crystal	system	theory	remark	d_min(C_molecule–H_inhibitor) [angstrom]	h(Ru) of the precursor above the uppermost heavy atom of the unperturbed layer [angstrom]	Bader charge of the adsorbate [e]
amorphous Al2O3 with 7.2 OH per nm²	tricarbonyl(trimethylenemethane)ruthenium adsorbed on a full inhibitor layer of acetylacetone (enol) (bound by Hacac + OH* → C5H7O2* + H2O; 3.6 per nm²), 1.11 nm² cell	r2SCAN+rVV10	one patch of a glass that a learned potential made; the slab has a lower form	2.60	2.5	-0.01